Computed values

r²SCAN run on •Si≡Si2O dangling-bond center close to the interface in HfO2/nitrided SiO2/Si(001), 0.4 Å into the Si from interface 4, the lower (001) face of Si against SiO2, total charge 0, reaction: Si• + H2 → Si-H + H (remark: one path at one site in one model; the same calculation in HSE06 missed its lab check) finished: E(separated products) − E(separated reactants) = 1.01 eV
RPBE run on SiO2 on Si(110), Si dangling bond (backed by three Si, a centre of the Pb family) near the interface, 0.9 Å into the Si from interface 1, total charge 0, reaction: Si• + HCl → Si-Cl + H (remark: one path at one site in one model; not checked against measurements) finished: E(separated products) − E(separated reactants) = 1.32 eV
HISS run on Ge3≡Ge• dangling bond near the Al2O3/Ge(001) interface, 0.6 Å into the Ge from interface 2, the lower (001) face of Ge against Al2O3, total charge 0, reaction: Ge• + HCl → Ge-Cl + H (remark: one path at one site in one model; not checked against measurements) finished: E(separated products) − E(separated reactants) = 1.83 eV
r²SCAN run on Si_2O≡Si dangling bond near the Si(001)/HfO2 interface, 0.4 Å into the Si from interface 1, the upper (001) face of Si against HfO2, total charge 0, reaction: Si• + H2 → Si-H + H (remark: one path at one site in one model; the same calculation in HSE06 missed its lab check) finished: E(separated products) − E(separated reactants) = 1.04 eV